DFT results

BaZrO3 perovskite with 2 Ga on Zr sites and 1 oxygen vacancy per 8 f.u. (lowest arrangement found, stress-free, space group Amm2, pseudocubic axes a ≤ b ≤ c) was studied in PBEsol on r2SCAN+rVV10 geometries (remark: not checked against measurements; its symmetry isn't settled), where its mean Born effective charge Z*aa of Ga equals 3.93 e, its mean Born effective charge Z*bb of Ga equals 3.93 e, its mean gallium Born dynamical charge along c equals 2.26 e, its mean Born effective charge Z*aa of O equals -2.83 e, its mean Born effective charge Z*bb of O equals -2.83 e and its mean oxygen Born dynamical charge along c equals -2.76 e.